First-principles data

When tetragonal Ga5FeHf (space group P4/mmm, tetragonal) (ε_[100] = -2.4%, uniaxial) is calculated with DFT-HSE06, the density of states within about 0.2 eV of the Fermi level is 0.245 states/eV per atom, the energy relative to the unstrained cell is 5.788 meV/atom and the uniaxial stress, positive in tension is -5.059 GPa.